Computed values

FeSi-type ruthenium monosilicide (P2$_{1}$3) by r2SCAN meta-GGA => E$_{form}$ -0.66 eV atom⁻¹; vs measured: RuSi (phase not stated): formation enthalpy = -67 kJ/mol (298 K)
GaInCoO$_{4}$ (P2/m) by HSE06 hybrid DFT => computed bandgap energy 2.12 eV
TaGa2Al (P4/mmm) by r2SCAN meta-GGA => computed bandgap energy 0.00 eV
Ruddlesden-Popper Fe$_{2}$Sr$_{3}$O$_{6}$ (I4/mmm) by r2SCAN+U => bulk modulus 121 GPa
Hg$_{11}$GdPSe$_{4}$S$_{7}$ (Pc) by HSE06 hybrid DFT => computed bandgap energy 1.08 eV
M'-YTaO4 (P2/c) by r2SCAN meta-GGA => D$_{calc}$ 7.53 g/cc, cohesive energy (E$_{coh}$) 7.47 eV atom⁻¹; vs measured: YTaO4 (M' monoclinic, P2/c): density = 7.55 g/cm³ (lightly doped phosphor)
TaHf (P4/nmm) by r2SCAN meta-GGA => V/N 20.2 Å³ per atom
Ga$_{3}$Te$_{2}$Se (Cmcm) by r2SCAN+rVV10 => magnetic moment 0.00 μB per atom